DFT results

The point defect Ba_K (9-fold site) in rhombohedral HgK₄P₂ (R3̄m) (25% Ba doping, +0.8% biaxial strain in the (0001) plane) was studied in LDA (remark: doubtful), where its total magnetization of the cell equals 0.000 Bohr magnetons and its maximum atom-resolved spin moment equals 0.000 Bohr magnetons.